| Compound | Space group | Functional | Result |
|---|---|---|---|
| IrTe2S6 | C2/m | r²SCAN+rVV10 | Fermi-level DOS including spin-orbit effects 0.21 per eV per atom |
| monoclinic Pt2 Sn2 Sr1 | P2_1/m | r²SCAN | Fermi-level DOS including spin-orbit effects 0.40 per eV per atom |
| orthorhombic Au1 Ni1 Y2 | Amm2 | r²SCAN | Fermi-level DOS including spin-orbit effects 0.59 per eV per atom |
| orthorhombic Al1 Ca1 Ga3 Ir1 | Pmma | r²SCAN | Fermi-level DOS including spin-orbit effects 0.21 per eV per atom |
| tetragonal Au4 Ba2 Ge3 Si1 | P-4m2 | r²SCAN | Fermi-level DOS including spin-orbit effects 0.42 per eV per atom |
| monoclinic Mg3 Pt4 Y2 | P2_1/c | r²SCAN | Fermi-level DOS including spin-orbit effects 0.38 per eV per atom; cohesive energy with SOC 4.75 eV atom⁻¹ |
| Pt6CdSn | P4/mmm | r²SCAN | Fermi-level DOS including spin-orbit effects 0.70 per eV per atom |
| orthorhombic In2 Pd1 Pt2 Ti3 Zn1 | Amm2 | r²SCAN | Fermi-level DOS including spin-orbit effects 0.29 per eV per atom |
| rhombohedral Mn3 Sb2 | R-3m | r²SCAN | Fermi-level DOS including spin-orbit effects 0.49 per eV per atom |
| Ru2AuAl3 | P4/mmm | r²SCAN | Fermi-level DOS including spin-orbit effects 0.21 per eV per atom |
| orthorhombic C1 Ge1 Sb1 Y4 | Cmcm | r²SCAN | Fermi-level DOS including spin-orbit effects 0.54 per eV per atom |
| rhombohedral Au2 Mg4 Rh1 | R-3m | r²SCAN | Fermi-level DOS including spin-orbit effects 0.38 per eV per atom |
| monoclinic Cr2 V4 W3 | C2/m | r²SCAN | Fermi-level DOS including spin-orbit effects 0.73 per eV per atom; cohesive energy with SOC 5.36 eV atom⁻¹ |
| Mg4Au2Ga | R-3m | r²SCAN | Fermi-level DOS including spin-orbit effects 0.31 per eV per atom |
| monoclinic I6 Tl5 | C2/m | r²SCAN+rVV10 | Fermi-level DOS including spin-orbit effects 0.52 per eV per atom |
| Ta2WSe6 | C2/m | r²SCAN+rVV10 | Fermi-level DOS including spin-orbit effects 0.28 per eV per atom |
| monoclinic As1 Ge2 Sc6 Te3 | C2/m | r²SCAN | Fermi-level DOS including spin-orbit effects 0.24 per eV per atom |
| monoclinic Hf1 Rb2 Te6 U2 | C2/m | r²SCAN+rVV10 | Fermi-level DOS including spin-orbit effects 0.13 per eV per atom |
| cubic In1 Ir1 Mg1 Pt1 | F-43m | r²SCAN | Fermi-level DOS including spin-orbit effects 0.46 per eV per atom |
| trigonal Cu3 Ir2 Sc4 | P-3m1 | r²SCAN | Fermi-level DOS including spin-orbit effects 0.51 per eV per atom; cohesive energy with SOC 5.07 eV atom⁻¹ |
| hexagonal Ga3 Hf3 Ni1 Rh2 | P-62m | r²SCAN | Fermi-level DOS including spin-orbit effects 0.39 per eV per atom |
| hexagonal Al3 Au1 Mg3 Si2 | P-62m | r²SCAN | Fermi-level DOS including spin-orbit effects 0.20 per eV per atom |
| orthorhombic Ba2 Mg1 Sn1 Te5 | Cmc2_1 | r²SCAN+rVV10 | Fermi-level DOS including spin-orbit effects 0.04 per eV per atom |
| tetragonal Mg1 Ru1 Sn4 | I4/mcm | r²SCAN | Fermi-level DOS including spin-orbit effects 0.22 per eV per atom |